At the PBEsol+SOC level, Pt2Pu (space group Fd-3m) shows a density of states within about 0.2 eV of the Fermi level of 2.255 states/eV per atom, a largest spin moment on one atom of 4.680 μB and a largest orbital moment on one atom, in size of 2.574 μB.